Simulation summary

sX-LDA run on Rb2PdCl3I (Amm2), (110) surface, 10.3 Å film finished: electron affinity = 4.00 eV